First-principles data

Calculations on Mo$_{3}$C$_{2}$ in Pnma (at the lattice parameters of Cr$_{3}$C$_{2}$) with LDA yield a density of states within about 0.4 eV of the Fermi energy of 0.371 states/eV per atom.
Calculations on ScTaC$_{2}$ in R$\bar{3}$m with r2SCAN yield a density of states within about 0.4 eV of the Fermi energy of 0.134 states/eV per atom.
With PBEsol, we obtain for CrTiNbN$_{3}$ in P$\bar{3}$m1 (ordered P$\bar{3}$m1 structure with 0% unlike-atom pairs) a density of states within about 0.4 eV of the Fermi energy of 0.465 states/eV per atom, a spin polarisation near the Fermi level of 1.81 %, a largest on-site spin moment of 2.138 μ_B and an energy per atom referenced to the P3m1 atomic arrangement of 12.40 meV/atom.
Calculations on Sn$_{2}$Si$_{6}$C$_{7}$Ge in P3m1 (biaxial ε$_{∥}$ = +0.8%, (0001) plane) with PBE yield a density of states within about 0.4 eV of the Fermi energy of 0.100 states/eV per atom and a half-trace of the in-plane stress tensor (compression negative) of 2.649 GPa.
With PBEsol, we obtain for TaVC$_{2}$ in P$\bar{6}$ a density of states within about 0.4 eV of the Fermi energy of 0.490 states/eV per atom.
Calculations on RuCo3PdSi10 in Cm (at 12 GPa) with rev-vdW-DF2 yield a density of states within about 0.4 eV of the Fermi energy of 0.238 states/eV per atom.
Calculations on MgTi2O4 in Fd-3m (at 10 GPa) with RPBE yield a density of states within about 0.4 eV of the Fermi energy of 0.555 states/eV per atom.
With r2SCAN, we obtain for W3Hf4MoSi8 in Pm (on the lattice of W3Ti4MoSi8) a density of states within about 0.4 eV of the Fermi energy of 0.477 states/eV per atom.
With SCAN, we obtain for Pd$_{9}$In$_{2}$Sn in P$\bar{3}$m1 (remark: doubtful) a density of states within about 0.4 eV of the Fermi energy of 0.560 states/eV per atom.
With PBE, we obtain for TaNbN$_{2}$ in P$\bar{6}$ (+2% [0001] uniaxial strain) a density of states within about 0.4 eV of the Fermi energy of 0.144 states/eV per atom, a ΔE vs. the undeformed cell of 7.775 meV/atom and an applied uniaxial stress (σ > 0 for tension) of 10.28 GPa.
Calculations on HfV$_{3}$Nb$_{2}$N$_{6}$ in P3m1 with PBEsol yield a density of states within about 0.4 eV of the Fermi energy of 0.634 states/eV per atom.
With BLYP, we obtain for Pd2CuIn in P3m1 (remark: doubtful) a density of states within about 0.4 eV of the Fermi energy of 0.707 states/eV per atom.